Simulation summary

Nb7Ni6 [R-3m, #166] / r2SCAN meta-GGA / log moment slope with log volume 11.2 / hydrostatic bulk modulus 208 GPa